When TbPd2Si2 (I4/mmm) is calculated with DFT (r2SCAN), the average interband ε2 from 800 to 2500 nm is 27.1, the ⟨σ_abs⟩/V over the 700–1350 nm band for a small sphere in H₂O is 5.9 μm² per μm³ and the ⟨σ_abs⟩/V over the 400–700 nm band for a small sphere in H₂O is 26.8 μm² per μm³.
When RbGe3As3 (Pnma, no. 62) is calculated with strained cells' levels (r2SCAN, without spin-orbit coupling), the hole deformation potential is 1.8 eV.